According to rev-vdW-DF2, CdI2-type TiTe$_2$ (under uniaxial strain of +1.5% in the [1$\bar{1}$00] direction) (remark: without LO-TO splitting) has a highest optical phonon frequency at Γ of 265 cm-1.
At the r2SCAN+D3(BJ) level, Zr$_3$S$_3$Se$_2$Te (P3m1) (under biaxial strain of -0.8% in the (0001) plane) (remark: without LO-TO splitting) shows a highest optical phonon frequency at Γ of 337 cm-1.